Computed values

α-quartz SiO2 [P3221], C on O's site next to S on O's site, charge +1, spin 1/2, about C1 symmetry, nucleus: O with 2 Si at 1.60 to 1.62 Å, 2.73 Å from the atom with the most spin; DD-PBE0 on HSE06 geometries; ¹⁷O isotropic hyperfine coupling constant -21.1 MHz; anisotropic ¹⁷O hyperfine coupling constant b (A∥ = a + 2b) -2.89 MHz; quadrupolar coupling constant χ of oxygen-17 -5.33 MHz; site spin magnetisation (Voronoi-cell integration) 0.019 electrons
alpha-quartz GeO$_2$, germanium vacancy defect complexed with a fluorine substitutional on oxygen ($\mathrm{Vac_{Ge}}$–$\mathrm{F_{O}}$), charge 0, spin 1/2, about C1 symmetry, nucleus: O with 1 O at 1.45 Å and 1 Ge at 1.81 Å, part of the defect, 2.86 Å from the atom with the most spin; HSE06; ¹⁷O isotropic hyperfine coupling constant -6.68 MHz; anisotropic ¹⁷O hyperfine coupling constant b (A∥ = a + 2b) -2.69 MHz; quadrupolar coupling constant χ of oxygen-17 -18.3 MHz; quadrupolar asymmetry parameter η$_Q$ 0.62; site spin magnetisation (Voronoi-cell integration) 0.014 electrons; net s-electron spin within the atom's projector augmented-wave sphere 0.001 electrons